Computed values

trigonal InAl2As2P (P3m1) was studied in GGA-PBEsol, where its mixing energy relative to InAl2As3 and InAl2P3 in the P3m1 structure equals 9.566 meV/atom.